Computed values

At the r²SCAN level, Cu2InVSe4 (Ama2) shows a gap slope with pressure of -47.6 meV/GPa, a calculated gap slope with log volume of 0.85 eV, a calculated least direct gap slope with log volume of 1.47 eV and a hydrostatic bulk modulus of 17.9 GPa. According to r²SCAN+rVV10, Cs4CuAuAs2 (C2/m) has an energy above hull of 0.0 meV/atom, a cohesive energy of 2.68 eV/atom, a density of 5.68 g/cm³ and a formation energy with spin-orbit coupling of -0.535 eV/atom. According to r²SCAN, Ba3Pd4Ga4 (I-43m) has an electrons per atom (filled shells, Ga 4p) of 2.4 and a band centre from the Fermi level (filled shells, Ga 4p) of -2.18 eV. According to HSE06, InTi5S8 (C2/m) has a calculated least direct gap of 0.65 eV. At the r²SCAN level, Ti4Nb3Al (P4/mmm) shows a volume of 17.2 Å³ per atom. At the r²SCAN+U level, FeTiRuO6 (P-31c) shows an effective density of valence states at 300 K of 4e+20 per cm³, a distance to the next valence band of its spin of 0.00 eV and a distance to the valence top of the other spin of 0.62 eV. At the r²SCAN level, Y2ZrCu (P4/mmm) shows a mean Bader basin volume (Y) of 18.7 Å³, a mean Bader basin volume (Zr) of 33.9 Å³ and a mean Bader basin volume (Cu) of 25.1 Å³. At the r²SCAN level, CrRh (Cmmm) shows a reflectance (450 nm) of 58 %, a reflectance (550 nm) of 60 %, a reflectance (633 nm) of 59 % and a reflectance (650 nm) of 59 %. According to r²SCAN, Ti2MoFe5B2 (P4/mbm) has a nearest neighbours (Fe–B) of 2.05 Å, a nearest neighbours (Mo–Fe) of 2.44 Å and a nearest neighbours (Ti–B) of 2.51 Å. According to r²SCAN, FrAmNb2O7 (Pmc2_1) has an electrons per atom (filled shells, O 2p) of 4.8 and a band centre from the valence band top (filled shells, O 2p) of -3.92 eV. At the r²SCAN+U+rVV10 shifted to the HSE06 gap level, KNaMoBr6 (P-31c) shows a refractive index at long wavelengths of 2.02, an electronic permittivity of 4.08, a refractive index at 589 nm of 2.07, a birefringence at long wavelengths of 0.025, a birefringence at 589 nm of 0.070 and an onset of direct absorption at 1 per μm of 1.39 eV. At the HSE06 level, K6CdF8 (Fm-3m) shows a calculated least direct gap of 6.84 eV and a calculated band gap with spin-orbit coupling of 6.80 eV.